Formula; Space group; System; Theory; Remark; Result
monoclinic ZrO2; -; In_Zr, charge +1, spin 1, about C1 symmetry, nucleus: O with 3 Zr at 2.05 to 2.18 Å, 2.7 Å from the atom with the most spin; hybrid DFT (HSE06); a lower, rearranged state exists; "isotropic ¹⁷O hyperfine coupling a -5.95 MHz; axial ¹⁷O hyperfine coupling b (A∥ = a + 2b) -6.09 MHz; quadrupole coupling eQVzz/h of ¹⁷O -1.48 MHz; field-gradient asymmetry η 0.53; net spin on the atom (in its Voronoi cell) 0.070 electrons; net s spin on the atom (in its PAW sphere) 0.002 electrons"
monoclinic HfO2; P21/c; In on Hf's site next to interstitial Li, charge +1, spin 1/2, about C1 symmetry, nucleus: O with 3 Hf at 2.13 to 2.16 Å and 1 O at 2.33 Å, with the most spin; DD-PBE0 on HSE06 geometries; -; "isotropic ¹⁷O hyperfine coupling a -50.3 MHz; axial ¹⁷O hyperfine coupling b (A∥ = a + 2b) -76.6 MHz; quadrupole coupling eQVzz/h of ¹⁷O -7.99 MHz; net spin on the atom (in its Voronoi cell) 0.479 electrons"
beta-Ga2O3; -; Ag_Ga, charge +1, spin 1/2, on the Ga site with 6 O at a mean 2.00 Å, about C1 symmetry, nucleus: O with 3 Ga at 1.87 to 2.04 Å and 1 Ag at 2.22 Å, 4.36 Å from the atom with the most spin; PBEsol on HSE06 geometries; -; "isotropic ¹⁷O hyperfine coupling a -40.8 MHz; axial ¹⁷O hyperfine coupling b (A∥ = a + 2b) -29.1 MHz; quadrupole coupling eQVzz/h of ¹⁷O -1.84 MHz; net spin on the atom (in its Voronoi cell) 0.182 electrons"
alpha-quartz SiO2; P3221; Hf on Si's site next to Zr on Si's site, charge -1, spin 1/2, about C1 symmetry, nucleus: O with 1 Si at 1.59 Å and 1 Zr at 1.97 Å, 1.97 Å from the atom with the most spin; hybrid DFT (HSE06); a lower, rearranged state exists; "isotropic ¹⁷O hyperfine coupling a -9.55 MHz; axial ¹⁷O hyperfine coupling b (A∥ = a + 2b) -2.03 MHz; quadrupole coupling eQVzz/h of ¹⁷O -2.66 MHz; field-gradient asymmetry η 0.28; net spin on the atom (in its Voronoi cell) 0.020 electrons; net s spin on the atom (in its PAW sphere) 0.001 electrons"
ordered Hf0.5Zr0.5O2; Pc; F_O–C_O center, polar orthorhombic phase, Hf and Zr in alternate (001) planes, charge 0, spin 1/2, on the O site with 1 Hf and 2 Zr at a mean 2.11 Å and the O site with 2 Hf and 2 Zr at a mean 2.19 Å, about C1 symmetry, nucleus: O with 2 Zr at 2.00 to 2.19 Å and 1 Hf at 2.16 Å, 2.81 Å from the atom with the most spin; PBEsol on HSE06 geometries; this charge is never the stable one; "isotropic ¹⁷O hyperfine coupling a -7.00 MHz; axial ¹⁷O hyperfine coupling b (A∥ = a + 2b) -3.52 MHz; quadrupole coupling eQVzz/h of ¹⁷O 1.23 MHz; net spin on the atom (in its Voronoi cell) 0.023 electrons"
sapphire (Al2O3); -; Zn_Al–C_Al center, charge +3, spin 3/2, about C3 symmetry, nucleus: O with 4 Al at 1.83 to 2.04 Å, 2.72 Å from the atom with the most spin, mean of 3 alike; DD-PBE0 on HSE06 geometries; "a state with opposed spins is lower; the ground state is unsure"; "isotropic ¹⁷O hyperfine coupling a -1.19 MHz; axial ¹⁷O hyperfine coupling b (A∥ = a + 2b) -1.28 MHz; quadrupole coupling eQVzz/h of ¹⁷O 1.79 MHz; net spin on the atom (in its Voronoi cell) 0.021 electrons"
MgO; -; Ti_Mg–B_Mg center, charge +1, spin 1, about C1 symmetry, nucleus: O with 4 Mg at 2.01 to 2.08 Å and 1 Ti at 2.08 Å, 2.08 Å from the atom with the most spin; hybrid DFT (HSE06); -; "isotropic ¹⁷O hyperfine coupling a 1.63 MHz; axial ¹⁷O hyperfine coupling b (A∥ = a + 2b) -1.75 MHz; quadrupole coupling eQVzz/h of ¹⁷O 1.62 MHz; field-gradient asymmetry η 0.37; net spin on the atom (in its Voronoi cell) 0.026 electrons; net p spin on the atom (in its PAW sphere) 0.003 electrons"
cubic Y2O3; Ia-3; Ni on Y's site, charge -2, spin 1/2, on the Y site with 6 O at a mean 2.28 Å, about C1 symmetry, nucleus: O with 1 Ni at 2.01 Å and 3 Y at 2.21 to 2.31 Å, 2.01 Å from the atom with the most spin; DD-PBE0 on HSE06 geometries; -; "isotropic ¹⁷O hyperfine coupling a -0.29 MHz; axial ¹⁷O hyperfine coupling b (A∥ = a + 2b) -3.12 MHz; quadrupole coupling eQVzz/h of ¹⁷O -2.83 MHz; net spin on the atom (in its Voronoi cell) 0.008 electrons"